{"compound": "gas-phase dissociative electron attachment e⁻ + PCl2(OSiMe3) → PCl(OSiMe3) + Cl⁻", "method": "PBE0-D3(BJ)//ωB97X-D3(BJ)", "remark": "not checked against measurements", "thermochemical threshold energy at 0 K [eV]": -0.03}
{"compound": "gas-phase dissociative electron attachment e⁻ + MoO2(NMe2) → MoO2 + NMe2⁻", "method": "B2GP-PLYP-D3(BJ)//ωB97X-D3(BJ)", "remark": "not checked against measurements", "thermochemical threshold energy at 0 K [eV]": 3.55}